{"formula": "calcite-type magnesium carbonate", "xc": "PW91", "me* [mₑ]": 1.31}
{"formula": "LaScNb2O8", "sg": "I-4", "xc": "PBE", "remark": "doubtful", "me* [mₑ]": 2.15}
{"formula": "Al4Bi2AsSb", "sg": "P-42m", "xc": "LDA", "me* [mₑ]": 0.04}
{"formula": "SnSi₅C₆", "sg": "P3m1, #156", "case": "-2.4% isotropic strain within the (0001) plane", "xc": "PBE", "me* [mₑ]": 0.58}
{"formula": "GeSi₉", "sg": "R3m, #160", "case": "-1.5% isotropic strain within the (0001) plane", "xc": "GFN1-xTB (tight binding)", "me* [mₑ]": 0.35}
{"formula": "CdZnTi₂O₆", "sg": "R3, #146", "xc": "PBEsol", "remark": "doubtful", "me* [mₑ]": 2.41}
{"formula": "Cd₂SnGeO₆", "sg": "R3, #146", "xc": "PBE+D3+SOC", "me* [mₑ]": 0.13}
{"formula": "GeSb2S4", "sg": "R3m", "case": "-0.5% uniaxial strain along [0001]", "xc": "LAK", "me* [mₑ]": 0.28}
{"formula": "Sn₂HfTiO₆", "sg": "Amm2, #38", "case": "at the lattice parameters of Pb₂HfTiO₆", "xc": "PBEsol", "me* [mₑ]": 0.97}
{"formula": "TlLaAsCl", "sg": "R3m, #160", "xc": "PBEsol", "remark": "doubtful", "me* [mₑ]": 1.79}
{"formula": "In₃Ga₂AlN₆", "sg": "Cm, #8", "case": "uniaxially strained by -0.5% along [001]", "xc": "PBE", "me* [mₑ]": 0.09}
{"formula": "scandium sesquiselenide", "sg": "Pnma, #62", "xc": "revTPSS", "me* [mₑ]": 0.68}
{"formula": "rhombohedral BiFeO3", "sg": "R3c", "case": "+3.6% biaxial strain in the (0001) plane, other dimensions held", "xc": "PBEsol", "remark": "doubtful", "me* [mₑ]": 7.01}
{"formula": "Hf₃ZrO₈", "sg": "Amm2, #38", "case": "uniaxially strained by +1.6% along [100]", "xc": "PBEsol", "me* [mₑ]": 0.82}
{"formula": "Te₃MoO₁₂", "sg": "Im-3m, #229", "xc": "LDA", "me* [mₑ]": 0.34}
{"formula": "WMo₃S₄Se₄", "sg": "P3m1, #156", "xc": "GFN1-xTB (tight binding)", "remark": "doubtful: it relaxed to a cell whose proportions differ from the given one's by over 8%", "me* [mₑ]": 0.86}
{"formula": "InGaS₃", "sg": "R3c, #161", "xc": "PBEsol", "me* [mₑ]": 0.07}
{"formula": "TaVO₅", "sg": "P2₁/m, #11", "case": "+1.2% isotropic strain within the (001) plane", "xc": "PBE", "me* [mₑ]": 2.62}
{"formula": "orthorhombic silicon(IV) selenide", "case": "+0.5% isotropic strain within the (100) plane", "xc": "r2SCAN+rVV10", "me* [mₑ]": 0.68}
{"formula": "GaAl7N8", "sg": "Pmm2", "case": "+1.5% uniaxial strain along [001]", "xc": "PBEsol", "me* [mₑ]": 0.37}
{"formula": "SrCaZrTiO₆", "sg": "P-42c, #112", "case": "under uniaxial strain of +2% in the [001] direction, other dimensions fixed", "xc": "LDA", "me* [mₑ]": 1.09}
{"formula": "rock-salt strontium monoselenide", "case": "uniaxially strained by -1.2% along [001]", "xc": "PBEsol", "remark": "doubtful", "me* [mₑ]": 0.37}
{"formula": "Pb₂TiSnO₆", "sg": "I4/m, #87", "xc": "LDA", "me* [mₑ]": 0.31}
{"formula": "Hf₂ZrTiO₈", "sg": "P-42m, #111", "case": "+2.4% isotropic strain within the (001) plane", "xc": "r²SCAN", "remark": "doubtful", "me* [mₑ]": 2.84}